Calculated properties

Hf (space group P63/mmc), Li on Hf's site | DFT-r2SCAN | magnetic moment of Li 0 μB | relaxation volume -4.8 Å³ | shortest Li-Hf distance 3.11 Å